Simulation summary

Within r²SCAN+U, LuMgV₂O₆ [P1] is found to have an enthalpy of formation of -2.94 eV per atom.